At the one-shot HSE06 on r2SCAN+rVV10 orbitals and geometries level, an unsupported (001) nanosheet comprising 6 cationic layers of orthorhombic Pca21-HfO<sub>2</sub> (polar c axis, 1×2 supercell, 1 OH⁻ adsorbed on the positive surface and as many H⁺ on the negative surface per 52 Å² cell) (remark: not checked against measurements; includes the effect of the field from its faces' net charge) shows an excess energy per surface area (mean of both faces, relative to the crystal and free H2O at 0 K) of 1.493 J/m² and an energy relative to the bulk monoclinic (P21/c) phase and free H2O at 0 K of 478.7 meV per cation. At the HSE06 on r2SCAN+rVV10 geometries level, a free-standing (001) film of 6 cation layers cut from polar orthorhombic (Pca21) ZrO2 (polar axis c, with 2 HCl taken up on each face per 27 Å² cell, faces named by its polarization as cut) (remark: not checked against measurements; the film left that phase as it relaxed, and what it became depends on the search) shows an excess energy per surface area (mean of both faces, relative to the crystal and free HCl at 0 K) of -0.102 J/m² and an energy relative to the bulk monoclinic (P21/c) phase and free HCl at 0 K of 34.5 meV per cation. According to PBEsol on r2SCAN+rVV10 geometries, a free-standing (011) film of 5 cation layers cut from polar orthorhombic (Pca21) Hf0.5Zr0.5O2 (polar axis c, Hf and Zr in alternate planes, bare) (remark: not checked against measurements; includes the effect of the field from its faces' net charge; it may have no barrier to the lower form; only metastable) has an excess energy per surface area (mean of both faces, relative to the crystal) of 1.667 J/m² and an energy relative to the bulk monoclinic (P21/c) phase of 835.1 meV per cation.